DFT results

Task: estimate the r2SCAN result for a F–Li defect pair (F_{N}–Li_{Ga}) in wurtzite GaN in P6₃mc (charge 0, Cs symmetry, local vibrational mode: the 6th highest of 6, in a phonon gap).
Answer: share of the mode's kinetic energy (on the defect's Li) 0.69, share of the mode's kinetic energy (on the defect's F) 0.03 and angle of the motion from the c axis (for the defect's Li) 68 degrees

Task: estimate the r2SCAN result for O substituting for P (O_{P}) in zinc-blende InP (charge 0, Td symmetry, local vibrational mode: the only one, 3-fold degenerate, in a phonon gap) (remark: may depend on the cell's size and k-points).
Answer: share of the mode's kinetic energy (on the defect's O) 0.92

Task: estimate the r2SCAN result for a Si–O defect pair (Si_{Y}–Oᵢ) in C-type Y₂O₃ (charge -1, C1 symmetry, local vibrational mode: the 5th highest of 5 found about its light atoms) (remark: may lie within the host's longitudinal optical band).
Answer: share of the mode's kinetic energy (on the defect's O) 0.19, share of the mode's kinetic energy (on an O 2.57 Å from the defect's O) 0.16, share of the mode's kinetic energy (on an O 2.56 Å from the defect's O) 0.14, share of the mode's kinetic energy (on a nearby O) 0.06, share of the mode's kinetic energy (on an O 2.62 Å from the defect's O) 0.05 and share of the mode's kinetic energy (on an O 1.65 Å from the defect's Si) 0.03